Simulation summary

Compound & Case & Theory & Remark & Net s spin on the atom (in its PAW sphere) [electrons] & Net p spin on the atom (in its PAW sphere) [electrons] & Net d spin on the atom (in its PAW sphere) [electrons] \\
\hline
amorphous InGaZnO$_4$ cooled from the melt at 270 K/ps & In atom (neighbours O at 2.06, 2.07, 2.09 and 2.09 Å; nearest metal In at 3.40 Å; 3.56 Å from the defect) at an O vacancy holding one H (charge 0; as H on metal; the missing O was bonded to 2 In, 1 Ga and 1 Zn; nearest metals In at 2.1 Å, Zn at 2.2 Å, In at 2.3 Å, Ga at 3.2 Å and Ga at 3.4 Å) & DFT-r2SCAN & a learned potential made the glass; it may ionize in a larger cell; this form is never the stable one in HSE06 & 0.003 & 0.000 & 0.000 \\